SCAN+rVV10 gives Zn substituting for Ag in Ag2PtF6 [R-3] (1 in 8) a net spin moment of the cell of 1 μB and a largest spin moment on one atom of 0.210 μB. LDA predicts that a Sb-for-Si substitution (Sb_Si) (site 3 of 4) in SnSi2N4 [Pm, monoclinic] (substituted fraction x = 1/8) has a net spin moment of the cell of 1 μB and a largest spin moment on one atom of 0.411 μB. r2SCAN+D3(BJ) gives Ca substituting for Ta in Ba4Ta2O9 [P63/m] (1 in 4) a net spin moment of the cell of 3 μB and a largest spin moment on one atom of 0.938 μB. r²SCAN predicts that a neutral vacancy on the K sublattice (V_K) (6-fold site) in potassium hexachlorocadmate (K4CdCl6) [R-3c, rhombohedral] (44 atoms/cell) has a net spin moment of the cell of 1 μB and a largest spin moment on one atom of 0.060 μB. HSE06 gives a Co-for-Cr substitution (Co_Cr) (site 1 of 2) in MnCr2GeTe6 [R3, rhombohedral] (substituted fraction x = 1/6) a net spin moment of the cell of 25.7 μB and a largest spin moment on one atom of 4.028 μB. r2SCAN+rVV10 predicts that a Sr-for-Na substitution (Sr_Na) (site 2 of 2) in Na2LiScCl6 [R3, rhombohedral] (substituted fraction x = 1/6) has a net spin moment of the cell of 1 μB and a largest spin moment on one atom of 0.352 μB. PBEsol predicts that an Au-for-Hg substitution (Au_Hg) in Cd3HgS3Se [Cm, monoclinic] (substituted fraction x = 1/4) (remark: doubtful: the moment doesn't fit the electron count, so bands are partly filled on this k-mesh) has a net spin moment of the cell of 0.555 μB and a largest spin moment on one atom of 0.124 μB. GAM gives neutral interstitial S (S_i) in Mo2STe3 [P-6m2, hexagonal] (48 atoms/cell) (remark: doubtful) a net spin moment of the cell of 0.367 μB and a largest spin moment on one atom of 0.112 μB. optB88-vdW predicts that Na substituting for Mg in Mg2GaSbN4 [Pmn21] (1 in 8) has a net spin moment of the cell of 0.999 μB and a largest spin moment on one atom of 0.222 μB. BLYP+D3 gives a Sb-for-Se substitution (Sb_Se) (next to 1 Cd, 1 Mg and 2 Zn) in MgCdZn2Se4 [Cm, monoclinic] (substituted fraction x = 1/16) a net spin moment of the cell of 1 μB and a largest spin moment on one atom of 0.503 μB. MN15-L gives a Sc-for-Mg substitution (Sc_Mg) in MgNbOsGa [F-43m, cubic] (substituted fraction x = 1/8) (remark: doubtful: the moment doesn't fit the electron count, so bands are partly filled on this k-mesh) a net spin moment of the cell of 0.778 μB and a largest spin moment on one atom of 0.304 μB. r²SCAN gives a Ca-for-Lu substitution (Ca_Lu) in M-fergusonite lutetium niobate (substituted fraction x = 1/4) a net spin moment of the cell of 0.982 μB and a largest spin moment on one atom of 0.070 μB. HLE17 predicts that a Zn-for-Si substitution (Zn_Si) (site 2 of 2) in moganite (silica) (substituted fraction x = 1/18) has a net spin moment of the cell of 2.001 μB and a largest spin moment on one atom of 0.460 μB. r2SCAN+D3(BJ)-ATM predicts that Au substituting for Ti in tetragonal SrTiO3 [I4/mcm] (1 in 8) (remark: doubtful) has a net spin moment of the cell of 0.111 μB and a largest spin moment on one atom of 0.049 μB. AM05 gives a neutral vacancy on the Cr sublattice (V_Cr) (site 4 of 4) in KCr3S5 [C2/m, monoclinic] (36 atoms/cell) (remark: not the ground state) a net spin moment of the cell of 30 μB and a largest spin moment on one atom of 2.821 μB. PBEsol gives a Pt-for-Fe substitution (Pt_Fe) (site 2 of 4) in MnFe4PdNi4 [P4mm, tetragonal] (dopant: Pt, 25%) (remark: doubtful) a net spin moment of the cell of 14.47 μB.